Compound  Space group  Method  Remark  Energy of mixing from AgBiF4 and AgSbF4 in the P4/mmm structure [meV/atom]
Ag2BiSbF8  I4/mmm  HSE06  doubtful: the cell and its end members may not have kept one structure  0.152